Crystal; Case; Functional; Remark; lg(r_net / s⁻¹) per site, competing pathways excluded, T = 150 °C; lg(r_net / s⁻¹) per site, competing pathways excluded, T = 250 °C; lg(r_net / s⁻¹) per site, competing pathways excluded, T = 350 °C
a-SiO2 (4.1 OH/nm²); "reaction O-H* + RuCp2 → O-Ru(C5H5)* + CpH (RuCp2 = bis(cyclopentadienyl)ruthenium) at a full inhibitor layer of acetic acid (bound by AcOH + OH* → C2H3O2* + H2O; 3.4 per nm²), surface cell area 1.45 nm², p = 10 Pa"; transition-state theory on r²SCAN+rVV10; "not checked against measurements; an unconfirmed saddle; one patch of a glass that a learned potential made; the separated products may be too high; the slab has a lower form; with estimated vibrations"; -31.5; -25.6; -21.6